Simulation summary

Zr4SnGe (Imma) by PET-OMat-S (machine-learned potential) -> polycrystalline transverse sound velocity 2.311 km/s, Θ_D (elastic) 276.9 K
Li2HfCl6 (lithium hafnium chloride) (R-3) by r2SCAN+D3(BJ) (remark: doubtful) -> electron effective mass m* 2.94 m_e
EuAg2GaGe (I4mm) by MACE-MPA-0 (machine-learned potential) -> atomic volume 21.5 Å³ per atom
ErAlO3 (erbium aluminate) (R-3c) by DFT (r2SCAN) -> calculated band-gap energy 2.76 eV